First-principles data

| Formula | Case | Theory | Remark | Harmonic wavenumber (intensity-weighted mean) [cm-1] |
|---|---|---|---|---|
| dehydroxylated α-quartz SiO2(0001) with a siloxane-bridge termination | band of the antisymmetric C-H stretch of CH3 bonded to N (the lower in wavenumber of 2 such; 2 modes per cell) at the reacting site after the step SiMe3(NMe2) → SiMe3* + NMe2*, 1.4 nm² surface cell | PBEsol | such values missed their lab check in r2SCAN+rVV10; the product may have lower forms | 2946 |